1. LuAuGe in P63mc: r2SCAN meta-GGA bulk modulus 107 GPa